| Formula | Space group | Theory | Result |
|---|---|---|---|
| TiTaCr | Imma | r2SCAN | Cr-projected spin moment magnitude from a calculation with spin-orbit coupling 1.55 μ_B |
| Na2Ca3PuO6 | C2/m | r²SCAN+U | Pu-projected spin moment magnitude from a calculation with spin-orbit coupling 3.41 μ_B |
| PaMo6S8 | R-3 | r2SCAN | Pa-projected spin moment magnitude from a calculation with spin-orbit coupling 0.83 μ_B; total spin magnetization with SOC 0.92 μB per formula unit |
| Hf2ZrFe9 | R-3m | r2SCAN | Hf-projected spin moment magnitude from a calculation with spin-orbit coupling 0.57 μ_B; Zr-projected spin moment magnitude from a calculation with spin-orbit coupling 0.61 μ_B; total spin magnetization with SOC 17.95 μB per formula unit |